Simulation summary

With r2SCAN, we obtain for Li3Ag3F13 (P-1) a largest atomic moment of 0.39 μB, a magnetisation of 0.05 T and a lead of parallel spins over the best other order of 0.0 meV per magnetic atom.
With r²SCAN+U, we obtain for K1 Li1 Mn2 O12 Si4 (C2/m, #12) a largest atomic moment of 3.26 μB, a magnetisation of 0.00 T and a lead of parallel spins over the best other order of -60 meV per magnetic atom.
Calculations on AgBiNi2O5 (Pmc21) with r2SCAN yield a largest atomic moment of 1.08 μB, a magnetisation of 0.28 T, a size of the spin polarisation at Fermi level of 25 % and a lead of parallel spins over the best other order of 9.7 meV per magnetic atom.
With r2SCAN, we obtain for Cs1 F12 Fe3 Mn1 (R3m, #160) a largest atomic moment of 4.01 μB and a magnetisation of 0.00 T.
With r2SCAN, we obtain for Fe3 Mn3 O8 (R$\bar{3}$m, #166) a largest atomic moment of 3.85 μB, a magnetisation of 0.70 T, a size of the spin polarisation at Fermi level of 96 % and a lead of parallel spins over the best other order of -363 meV per magnetic atom.
Calculations on Cd1 Fe2 S4 (P$\bar{4}$2$_{1}$m, #113) with r2SCAN yield a largest atomic moment of 3.48 μB, a magnetisation of 0.00 T and a lead of parallel spins over the best other order of -378 meV per magnetic atom.
With r2SCAN, we obtain for F3 K1 O1 V1 (Cmc2$_{1}$, #36) a largest atomic moment of 0.71 μB, a magnetisation of 0.00 T and a lead of parallel spins over the best other order of -8 meV per magnetic atom.
With r²SCAN+U, we obtain for CuVF8 (C2/m) a largest atomic moment of 1.16 μB, a magnetisation of 0.00 T and a lead of parallel spins over the best other order of -144.1 meV per magnetic atom.
With r2SCAN, we obtain for Be4 Mn1 V1 (P$\bar{3}$m1, #164) a largest atomic moment of 3.12 μB, a magnetisation of 0.00 T and a size of the spin polarisation at Fermi level of 0.0 %.
With PBE+U, we obtain for O3 Ti1 V1 (R3c, #161) a largest atomic moment of 2.00 μB, a magnetisation of 0.00 T and a lead of parallel spins over the best other order of -54 meV per magnetic atom.
In experiments on MnFeAs (tetragonal, P4/nmm), the ordered moment is 3.6 μB (for Mn, 290 K). Calculations on MnFeAs (P-62m) with r2SCAN yield a largest atomic moment of 3.43 μB, a magnetisation of 1.42 T, a size of the spin polarisation at Fermi level of 49 % and a lead of parallel spins over the best other order of 27 meV per magnetic atom.
With r²SCAN+rVV10, we obtain for Hg1 Mn2 Te2 (I4/mmm, #139) a largest atomic moment of 4.18 μB, a magnetisation of 0.00 T and a lead of parallel spins over the best other order of -338 meV per magnetic atom.